Calculated properties

CsKRb2Na4Te4 (space group I4mm) / DFT-PBEsol / formation energy -0.99 eV atom⁻¹
BeMgGeTe4 (space group I-4) / DFT (r2SCAN) / formation energy -0.42 eV atom⁻¹
Zn4SSeTe2 (space group P-42m) / DFT (r2SCAN) / formation energy -0.70 eV atom⁻¹
La2Al3Ge (space group P-6m2) / DFT (r2SCAN) / formation energy -0.66 eV atom⁻¹
CdThBr6 (space group C2/m) / optB86b-vdW (remark: doubtful: it includes the strain energy of another functional's geometry) / formation energy -1.65 eV atom⁻¹
LaK2CsI6 (space group R3) / DFT (r2SCAN) / formation energy -1.88 eV atom⁻¹
InScCs2Br6 (space group R-3) / optPBE-vdW / formation energy -1.89 eV atom⁻¹
Sn3Ti2S7Se3 (space group P3m1) / rVV10 / formation energy -0.76 eV atom⁻¹
In6As5Sb (space group P-4m2) / hybrid DFT (HSE06) (remark: doubtful: it includes the strain energy of another functional's geometry) / formation energy -0.33 eV atom⁻¹
LaHTe2 (space group P2_1/m) / SevenNet-0 (machine-learned potential) (remark: doubtful: it relaxed to a cell whose proportions differ from the given one's by over 8%) / formation energy -0.90 eV atom⁻¹
Cu2AgPt (space group P2/m) / BLYP / formation energy -0.03 eV atom⁻¹
SnZnNa2Se4 (space group I-42m) / DFT (r2SCAN) / formation energy -0.86 eV atom⁻¹